{"compound": "ordered Zn0.5Cd0.5Se", "space_group": "P-4m2, #115", "method": "SCAN+rVV10", "remark": "doubtful: it includes the strain energy of another functional's geometry", "ΔE_mix vs. F-43m ZnSe and F-43m CdSe [meV atom⁻¹]": 14.36}
{"compound": "ordered Zn0.25Cd0.75Se", "space_group": "P-43m, #215", "method": "DFT (r2SCAN)", "ΔE_mix vs. F-43m ZnSe and F-43m CdSe [meV atom⁻¹]": 9.519}